When rhombohedral ScTi2BiO6 (space group R3) (at the lattice parameters of ScAl2BiO6) is calculated with GGA-PBEsol, the density of states within about 0.2 eV of the Fermi level is 0.559 states/eV per atom, the spin polarisation near the Fermi level is 34.63 % and the largest spin moment on one atom is 0.560 μB.
When AuIn (space group P4/mmm) is calculated with r²SCAN, the volume is 20.7 Å³ per atom.
We ran GGA-PBE on TiGeO4 (space group P-4m2) and found that its volume is 10.2 Å³ per atom.
When tetragonal niobium diselenide (space group I4_1/amd) is calculated with GGA-PBE, the density of states within about 0.2 eV of the Fermi level is 0.413 states/eV per atom.